In<sub>4</sub>PtPdZr<sub>2</sub> (P4/mmm); HSE06 hybrid DFT (remark: doubtful: it includes the strain energy of another functional's geometry); energy of mixing from ZrPdIn2 and ZrPtIn2 in the P4/mmm structure: -7.189 meV/atom